crystal, symmetry, system, method, remark, result
SnGeSeTe, R3m, -, DFT (LDA), doubtful, orientationally averaged effective hole mass (harmonic average) 0.186 mₑ
KLaO2, R-3m, -, DFT-PBE, -, average electron effective mass 0.81 mₑ
W2MoGeSi5, Cm, -0.75% biaxial strain in the (001) plane, DFT-PBE, -, longest Si bond length in the first coordination shell 2.706 angstrom; out-of-plane strain normal to (001) 0.278 %
CuCr4VS8, F-43m, -, DFT-PBE, not the ground state, mean atomic volume 17.7 Å³ per atom
Li3AuO, Pm-3m, -, SevenNet-0 (machine-learned potential), -, ΔHf -1.11 eV per atom
fcc Co, -, "(001)-plane biaxial strain: +2.4%, cell clamped out of plane", PET-OMat-S (machine-learned potential), -, strain energy 15.31 meV/atom; average in-plane stress (tensile positive) 8.935 GPa
LuNbSe4, P-6m2, -, r²SCAN+D3(BJ), -, mean density of states in a window of roughly ±0.2 eV centred on EF 1.056 states/eV per atom
LiMgAgSn, F-43m, -, DFT-r2SCAN, -, mean atomic volume 18.7 Å³ per atom